r2SCAN on HSE06 geometries gives a Re atom occupying a Ga lattice site in gallium(III) nitride (GaN) (charge +3, spin 1/2, about Cs symmetry, nucleus: Ga with 4 N at 1.91 to 2.09 Å, 3.29 Å from the atom with the most spin) an e²qQ/h for ⁶⁹Ga of 47.4 MHz and a Voronoi spin population of the atom of 0.002 electrons.
PBEsol on HSE06 geometries gives a complex of an O vacancy defect and a Ca atom occupying a Ga lattice site in monoclinic gallium(III) oxide (charge +2, spin 1/2, on the Ga site with 4 O at a mean 1.84 Å and the O site with 3 Ga at a mean 1.91 Å, about C1 symmetry, nucleus: Ga with 4 O at 1.83 to 1.86 Å, 3.36 Å from the atom with the most spin) an e²qQ/h for ⁶⁹Ga of 15.9 MHz and a Voronoi spin population of the atom of -0.001 electrons.